DFT results

PBE+D3(BJ) predicts that SnVS4 (space group #10) ((100) in-plane biaxial strain of -1.5%) (remark: not the ground state) has a longest V–X distance (X = first-shell neighbor) of 2.382 Å and a strain along the (100) plane normal of 1.581 %. DFT (LDA) gives VKSO6 (space group #19) a longest V–X distance (X = first-shell neighbor) of 1.784 Å.